Calculated properties

Formula & Case & Functional & Remark & Result \\
\hline
an N vacancy near the interface of SiO2 on GaN(1-100) & 3.4 Å into the GaN from interface 2, at a site bonded to 4 Ga & r2SCAN & one site in one model; one charge is only metastable; the same calculation in HSE06 missed its lab check & defect transition level (+2/+1) above EV of GaN -0.03 eV; defect transition level (0/-1) above EV of GaN 2.49 eV \\
V_O near the Al2O3/GaN(0001) interface & 3.6 Å deep in a-Al2O3 on Ga-face GaN (0001), interface 1, 3 Al neighbours & r2SCAN & one site in one model; a lower structure may be missing; the same calculation in HSE06 missed its lab check & defect transition level (+2/0) above EV of GaN 2.07 eV \\